## C14H12BrClN2O4 [P2_1]
r2SCAN+rVV10 results
n(N 2p) per atom summed over filled states: 3.4
VBM-referenced center of mass of the occupied N 2p partial DOS: -4.57 eV
n(Br 4p) per atom summed over filled states: 5.0
VBM-referenced center of mass of the occupied Br 4p partial DOS: -2.01 eV
n(Cl 3p) per atom summed over filled states: 5.1
VBM-referenced center of mass of the occupied Cl 3p partial DOS: -2.56 eV

## rhombohedral antimony selenide
GW (G0W0 from HSE06) results
computed smallest valence-to-conduction band separation at the same k-point: 0.42 eV
QP weight at the VBM: 0.76
spectral weight of the quasiparticle peak at the CBM: 0.78
bandgap calculated with spin–orbit coupling (SOC): 0.30 eV
computed spin-orbit-corrected direct band-gap energy: 0.30 eV
experiment: Sb2Se3 (Pnma): smallest direct gap 1.22 eV, band gap 1.2 eV (300 K)

## cobalt(III) sulfate [R-3c]
r2SCAN+U results
volume: 12.8 Å³ per atom

## AgAu4Ga2 [C2/m]
r2SCAN meta-GGA results
DOS(E_F): 0.25 per eV per atom

## PdAuBi [I4mm]
r2SCAN meta-GGA results
interband contribution to ε_2 at 0.5 eV: 32
interband contribution to ε_2 at 0.75 eV: 31
interband contribution to ε_2 at 1 eV: 29
interband contribution to ε_2 at 1.25 eV: 24
interband contribution to ε_2 at 1.5 eV: 19
interband contribution to ε_2 at 2 eV: 20

## BaCu3Al2 [Cmcm]
r2SCAN meta-GGA results
average Ba Bader charge: 1.20 e
average Cu Bader charge: -1.20 e
average Al Bader charge: 1.20 e

## AuSn5P4 [I4/mmm], recoil-free γ-ray resonance absorption by tin-119
r2SCAN meta-GGA results
site-averaged isomer shift δ_IS (CaSnO3 or SnO2 reference): 2.43 mm/s

## Zr3CN2 [Immm]
r2SCAN meta-GGA results
C11: 477 GPa
C12: 115 GPa
C13: 161 GPa
C22: 535 GPa
C23: 118 GPa
C33: 465 GPa